Computed values

* rhombohedral InNaO2 (#166): LDA electron effective mass 0.28 mₑ
* cassiterite (SnO2), (001) in-plane biaxial strain of +2.25%, no out-of-plane cell relaxation: LDA electron effective mass 0.16 mₑ [observed: unstrained SnO2 (P42/mnm): electron mass = 0.3 m_e (density-of-states)]
* Ga2InN3 (P3m1): LDA electron effective mass 0.10 mₑ
* zinc-blende BP (F-43m), +1.12% shear strain between [110] and [001]: r2SCAN+D4 (remark: doubtful) electron effective mass 0.30 mₑ [observed: unstrained BP (zincblende, F-43m): electron mass = 0.67 m_e (300 K)]